{"formula": "Sr3SnSe4", "sg": "Pm-3m", "xc": "MS0", "heat of formation [eV atom⁻¹]": -1.75}